Simulation summary

According to r²SCAN+rVV10, Cs₅P₂I₂ [Cmce, No. 64] has a bulk elastic modulus of 13 GPa.
According to r²SCAN, Co₂₁Ge₂B₆ [Fm-3m, No. 225] has a rigidity modulus of 88 GPa and a Young's modulus E of 236 GPa.
According to r²SCANh, AgCu₂AsTe₄ [I-42m, No. 121] has a mass per unit volume of 6.10 g cm⁻³ and an energy relative to the most stable decomposition products of 7 meV/atom.
According to the study of doping limits (r²SCAN+rVV10, against HSE06's band edges), Bi₃AsTe₃ [R3m, No. 160] has a p-type doping limit relative to the valence band maximum of -0.18 eV and an n-type doping limit below the CBM of 0.50 eV.
At the r²SCAN level, FeCo6Si3 [P21/m] shows a net magnetic moment μ of 1.01 μ_B/atom.
At the r²SCAN level, Zr₂PSe₂ [R-3m, No. 166] shows a formation energy from the elements of -1.56 eV per atom.
As measured, LiLuF4 (I41/a) has a density of 6.15 g/cm³. According to r²SCAN, scheelite lithium lutetium fluoride has a mass per unit volume of 6.24 g cm⁻³, an energy relative to the most stable decomposition products of -23 meV/atom and a cohesive energy of 5.58 eV per atom.
According to B3LYP, Mg7Hg9O16 [C2/m] (no spin) has a V/N of 14.4 Å3/atom.